Calculated properties

At the transition-state theory with Eckart tunneling on PBE0-D3(BJ)//ωB97X-D3(BJ) level, CpMo(CO)2(allyl)(g) + SiCl4(g) → CpMoCl(CO)2(g) + SiCl3CH2CHCH2(g) (remark: not checked against measurements; part of the path wasn't followed, so the barrier may be higher) shows a log10 rate constant (cm3 molecule-1 s-1, 100 °C, high-P limit) of -38.3, a log10 rate constant (cm3 molecule-1 s-1, 200 °C, high-P limit) of -33.5, a log10 rate constant (cm3 molecule-1 s-1, 300 °C, high-P limit) of -30.3 and a log10 rate constant (cm3 molecule-1 s-1, 400 °C, high-P limit) of -28.1.
According to transition-state theory with Eckart tunneling on PW6B95-D3(BJ)//ωB97X-D3(BJ), gas-phase ligand exchange between SiCl(CH2CH3)2(CH3) and Zn(C2H5)2 to form SiCl(CH2CH3)3 and Zn(C2H5)(CH3) (remark: not checked against measurements; a lower saddle may exist) has a log10 rate constant (cm3 molecule-1 s-1, 100 °C, high-P limit) of -40.9, a log10 rate constant (cm3 molecule-1 s-1, 200 °C, high-P limit) of -35.9, a log10 rate constant (cm3 molecule-1 s-1, 300 °C, high-P limit) of -32.6 and a log10 rate constant (cm3 molecule-1 s-1, 400 °C, high-P limit) of -30.3.
At the transition-state theory with Eckart tunneling on ωB97M-V//ωB97X-D3(BJ) level, the gas-phase oxidative addition Pt(CH2CHCH2)2 + GeH4 → PtH(CH2CHCH2)2(GeH3) (remark: this method missed its lab check on rates; may be far slower at low pressure) shows a log10 rate constant (cm3 molecule-1 s-1, 100 °C, high-P limit) of -18.0, a log10 rate constant (cm3 molecule-1 s-1, 200 °C, high-P limit) of -17.0, a log10 rate constant (cm3 molecule-1 s-1, 300 °C, high-P limit) of -16.3 and a log10 rate constant (cm3 molecule-1 s-1, 400 °C, high-P limit) of -15.7.
At the transition-state theory with Eckart tunneling on r²SCAN-D4//ωB97X-D3(BJ) level, the gas-phase protolysis GeH2F2 + HF → GeHF3 + H2 (remark: the same calculation in ωB97M-V missed its lab check on rates) shows a log10 rate constant (cm3 molecule-1 s-1, 100 °C, high-P limit) of -28.5, a log10 rate constant (cm3 molecule-1 s-1, 200 °C, high-P limit) of -25.1, a log10 rate constant (cm3 molecule-1 s-1, 300 °C, high-P limit) of -22.9 and a log10 rate constant (cm3 molecule-1 s-1, 400 °C, high-P limit) of -21.3.
At the transition-state theory with Eckart tunneling on PW6B95-D3(BJ)//ωB97X-D3(BJ) level, the protolytic elimination of HF from Ti(CH3O)F3 + CH3OH to form Ti(CH3O)2F2 in the gas phase (remark: the same calculation in ωB97M-V missed its lab check on rates) shows a log10 rate constant (cm3 molecule-1 s-1, 100 °C, high-P limit) of -17.8, a log10 rate constant (cm3 molecule-1 s-1, 200 °C, high-P limit) of -17.1, a log10 rate constant (cm3 molecule-1 s-1, 300 °C, high-P limit) of -16.5 and a log10 rate constant (cm3 molecule-1 s-1, 400 °C, high-P limit) of -16.1.
According to transition-state theory with Eckart tunneling on r²SCAN-D4//ωB97X-D3(BJ), the protolytic elimination of CH4 from Al(CH3)2F + HF to form Al(CH3)F2 in the gas phase (remark: the same calculation in ωB97M-V missed its lab check on rates; overstated, as the saddle lies below the reactants) has a log10 rate constant (cm3 molecule-1 s-1, 100 °C, high-P limit) of -9.3, a log10 rate constant (cm3 molecule-1 s-1, 200 °C, high-P limit) of -9.6, a log10 rate constant (cm3 molecule-1 s-1, 300 °C, high-P limit) of -10.0 and a log10 rate constant (cm3 molecule-1 s-1, 400 °C, high-P limit) of -10.4.
At the transition-state theory with Eckart tunneling on r²SCAN-D4//ωB97X-D3(BJ) level, gas-phase ligand exchange between RhF6 and Ga(CH3)3 to form Rh(CH3)F5 and Ga(CH3)2F (remark: not checked against measurements; in ωB97M-V at 300 °C it's limited by collisions, so only an upper bound; one step's saddle wasn't found in DFT; overstated, as the saddle lies below the reactants; the pair may be trapped as a complex) shows a log10 rate constant (cm3 molecule-1 s-1, 100 °C, high-P limit) of -9.6, a log10 rate constant (cm3 molecule-1 s-1, 200 °C, high-P limit) of -9.5, a log10 rate constant (cm3 molecule-1 s-1, 300 °C, high-P limit) of -9.5 and a log10 rate constant (cm3 molecule-1 s-1, 400 °C, high-P limit) of -9.5.
At the transition-state theory with Eckart tunneling on ωB97M-V//ωB97X-D3(BJ) level, the YCl2 + CH3Cl abstraction channel of the gas-phase YCl3 + CH3 reaction (remark: not checked against measurements) shows a log10 rate constant (cm3 molecule-1 s-1, 100 °C, high-P limit) of -32.0, a log10 rate constant (cm3 molecule-1 s-1, 200 °C, high-P limit) of -27.8, a log10 rate constant (cm3 molecule-1 s-1, 300 °C, high-P limit) of -25.1 and a log10 rate constant (cm3 molecule-1 s-1, 400 °C, high-P limit) of -23.2.
According to transition-state theory with Eckart tunneling on ωB97M-V//ωB97X-D3(BJ), the gas-phase protolysis Ir(acac)(CO)2 + CH3SH → Ir(CH3S)(CO)2 + Hacac (Hacac: acetylacetone (enol), acac: acetylacetonate) (remark: this method missed its lab check on rates; in ωB97M-V at 300 °C it's limited by the products' separation, so only an upper bound; part of the path wasn't followed, so the barrier may be higher) has a log10 rate constant (cm3 molecule-1 s-1, 100 °C, high-P limit) of -22.3, a log10 rate constant (cm3 molecule-1 s-1, 200 °C, high-P limit) of -19.3, a log10 rate constant (cm3 molecule-1 s-1, 300 °C, high-P limit) of -17.6 and a log10 rate constant (cm3 molecule-1 s-1, 400 °C, high-P limit) of -16.9.